Computed values

Calculations on Ba2NiRh3Sn4 (P-4m2, #115) with r2SCAN yield a ratio of absorption cross-section to particle volume for a small sphere suspended in water at wavelengths of 400 to 700 nm of 30 μm²/μm³ and a ratio of absorption cross-section to particle volume for a small sphere suspended in water at wavelengths of 700 to 1350 nm of 6.7 μm²/μm³. Calculations on FeMoPt6 (P4/mmm, #123) with r2SCAN yield a formation energy of -0.26 eV atom⁻¹. Calculations on NScSnTi (P63mc, #186) with r2SCAN yield a ratio of absorption cross-section to particle volume for a small sphere suspended in water at wavelengths of 400 to 700 nm of 15 μm²/μm³ and a ratio of absorption cross-section to particle volume for a small sphere suspended in water at wavelengths of 700 to 1350 nm of 5.9 μm²/μm³. Calculations on Cr3W (P4/mmm, #123) with r2SCAN yield a size of the spin moment per tungsten atom with spin-orbit interaction included of 0.67 μ_B and a total spin magnetic moment with spin-orbit coupling of 0.13 μB per formula unit. Calculations on CsCm2Br6 (P-31m, #162) with HSE06 yield a calculated E_gap of 0.69 eV. Calculations on As4IrPt3Sr2 (P-4m2, #115) with r2SCAN yield a density of electronic states at εF of 0.66 per eV per atom. With r2SCAN, we obtain for AgEu2Si3 (Fddd, #70) a lightness in the CIE L*a*b* color space of 71, a CIELAB a* of -2, a b* coordinate in CIELAB colour space of -2 and a metric chroma C*ab of 3. Calculations on CaLa2S2F4 (I4/mmm) with r2SCAN shifted to the HSE06 gap yield a calculated optical absorption onset relative to Eg of 0.72 eV, a direct absorption onset at α = 10 μm⁻¹ of 4.41 eV, an α at 589 nm (direct transitions only) of 0.00 per μm and a maximum theoretical PV efficiency for a 0.5-micrometer-thick absorber (direct absorption only) of 2.4 %. Calculations on Al11CaPt (C2/m, #12) with r2SCAN yield a real permittivity ε′ at 633 nm of -26 and an optical dielectric constant (imaginary part, 633 nm) of 30. With r2SCAN+rVV10, we obtain for Bi2La4SeTe (P2/m, #10) a real permittivity ε′ at 633 nm of 8.2 and an optical dielectric constant (imaginary part, 633 nm) of 6.1. Calculations on Au2BaGe2 (P4/nmm, #129) with r2SCAN yield a spectral extent of optical hyperbolicity of 0.00 eV and an average interband ε₂ between 800 and 2500 nm of 28. With r2SCAN, we obtain for VCuZn (I4mm) a reflectance (λ = 450 nm) of 54 %, a reflectance (λ = 550 nm) of 54 %, a reflectance (λ = 633 nm) of 52 % and a reflectance (λ = 650 nm) of 52 %.